{"compound": "tetragonal Ga₂In₂BN₅", "space_group": "I4̄m2", "method": "r2SCAN", "remark": "without LO-TO splitting", "highest phonon wavenumber at q = 0 (without LO–TO splitting) [cm^-1]": 875}
{"compound": "monoclinic FePTe", "space_group": "P2₁/c", "method": "MS0", "formation energy [eV/atom]": -0.36}